1. IrCl3 adsorbed on the Ir(111) surface precovered with 7.8 × 10^14 CO/cm², 1.03 nm² cell: optB88-vdW//rev-vdW-DF2 (remark: the same calculation in rev-vdW-DF2 missed its lab check on clean surfaces; the layer rearranges into a higher form than its reference, and a lower one may exist; it may split as it lands) change in adsorption energy relative to the clean surface (positive = weaker binding) 1.28 eV